DFT results

[DFT-PBE] low-temperature Mn4Al11, Cr on the Mn site (site 1 of 2), substituted fraction x = 1/8 (remark: doubtful: the moment doesn't fit the electron count, so bands are partly filled on this k-mesh): calculated gap between filled and empty levels = 0.000 eV
[optB86b-vdW] FeSi-type ruthenium monosilicide (P2_13), neutral vacancy on the Ru sublattice, 32-atom simulation cell: calculated gap between filled and empty levels = 0.000 eV
[DFT (LDA)] trigonal SnGe7Si4 (P3m1): calculated gap between filled and empty levels = 0.000 eV
[DFT (LDA)] trigonal W3MoS4Te4 (P3m1), neutral S antisite on the W site (site 2 of 3), 36-atom simulation cell: calculated gap between filled and empty levels = 0.000 eV
[DFT-HSE06] trigonal WMoS3Te (P3m1), neutral Mo antisite on the Te site, 24-atom simulation cell: calculated gap between filled and empty levels = 0.031 eV, net spin moment of the cell = 2 μB, largest spin moment on one atom = 1.786 μB
[PBE+D3(BJ)] trigonal Mo4Se7Te (P3m1), neutral vacancy on the Mo sublattice (site 1 of 4), 48-atom simulation cell: calculated gap between filled and empty levels = 0.000 eV
[DFT-PBEsol] trigonal In3GaN4 (P3m1), neutral H interstitial defect, 32-atom simulation cell: calculated gap between filled and empty levels = 0.000 eV
[B3LYP] AlGaP2 (P-4m2), neutral Ga vacancy (site 2 of 2), 24-atom cell: calculated gap between filled and empty levels = 0.000 eV
[PBE+D3(BJ)] MoSSe (P3m1), neutral S vacancy (site 4 of 4), 36-atom cell: calculated gap between filled and empty levels = 0.070 eV
[DFT-PBE] orthorhombic LiCuBr2 (Pmn2_1), Cd on the Cu site, 25% Cd-doped: calculated gap between filled and empty levels = 0.000 eV
[HSE06@PBE] trigonal Zn6S2Se3Te (P3m1), neutral Se antisite on the S site (site 2 of 2), 36-atom simulation cell: calculated gap between filled and empty levels = 1.264 eV
[PW91] orthorhombic SnPtSe4 (Imma), Fe on the Pt site, substituted fraction x = 1/4: calculated gap between filled and empty levels = 0.000 eV
[GFN1-xTB (tight binding)] trigonal Ge7Si (P3m1), neutral vacancy on the Ge sublattice (site 1 of 7), 32-atom simulation cell: calculated gap between filled and empty levels = 0.000 eV
[PBE+rVV10L] InAl2As3 (P3m1), neutral Al vacancy (site 2 of 2), 24-atom cell: calculated gap between filled and empty levels = 0.000 eV
[DFT (LDA)] trigonal HfZrS3Se (P3m1), Br on the S site (site 1 of 3), substituted fraction x = 1/12: calculated gap between filled and empty levels = 0.000 eV
[DFT (LDA)] monoclinic SnSi4Ge5 (Cm), neutral vacancy on the Ge sublattice (site 5 of 5), 30-atom simulation cell: calculated gap between filled and empty levels = 0.000 eV